DFT results

Ta₂TiSiC₄ [P3m1] by SCAN => electronic density of states near the Fermi level (within about 0.2 eV) 0.454 states/eV per atom
IrCo₄Ni₃ [C2/m] by SOGGA => electronic density of states near the Fermi level (within about 0.2 eV) 1.189 states/eV per atom, spin polarization P close to the Fermi level -60.18 %, maximum local spin moment 1.788 μB